Computed values

Crystal & Case & Functional & Remark & Result \\
\hline
O(2×2)/Ru(0001) surface with hcp-site O at 1/4 ML coverage & surface Ru atom (bonded to 2 H, O and 9 Ru; 1.1 Å below the adsorbate-free surface's top heavy atom) beside reacted SiH3(NMe2) (split into C2H7NSi (on Ru) and 2 × H (on Ru)), coverage 0.99 per nm² & PBEsol ΔSCF on r2SCAN+rVV10 geometries & its lab check passed, but had no case like this; other products may be lower & E$_B$(Ru 3d5/2) (E$_F$ = 0, calibrated to one experimental line) 279.97 eV; binding energy offset of the ruthenium 3d5/2 photoemission peak from the substrate's own peak -0.02 eV \\
bare RuAl(110) & surface Ru atom (bonded to 6 Al and 4 Ru, and to O of the adsorbate; 0.1 Å above the adsorbate-free surface's top heavy atom) beside reacted MoO2Cl2 (split into Cl2MoO (on Al and Ru) and O (on Al and Ru)), coverage 1.00 per nm² & r2SCAN ΔSCF on r2SCAN+rVV10 geometries & its lab check passed, but had no case like this; its calibration, in a metal, may not carry over; other products may be lower & E$_B$(Ru 3d5/2) (E$_F$ = 0, calibrated to one experimental line) 278.72 eV \\